Simulation summary

GaAl5N6 (Amm2), neutral Al vacancy (site 3 of 5), 48-atom cell by LDA (remark: doubtful: the moment doesn't fit the electron count, so bands are partly filled on this k-mesh) -> net spin moment of the cell 2.383 μB, largest spin moment on one atom 0.393 μB
Cs3Ag2Cl3Br2 (No. 69), Se incorporated on the Cl sublattice (next to 6 Cs), 1 out of 9 by r²SCAN+rVV10 -> net spin moment of the cell 1 μB, largest spin moment on one atom 0.866 μB
V3Ni4Si4 (No. 71), neutral vacancy on the vanadium sublattice (6-fold site), periodic cell with 33 atoms by PBEsol (remark: doubtful) -> net spin moment of the cell 1.114 μB
strontium orthostannate (No. 138), Bi incorporated on the Sn sublattice, 1 out of 4 by DD-RSH-CAM (remark: doubtful) -> net spin moment of the cell 0.500 μB, largest spin moment on one atom 0.126 μB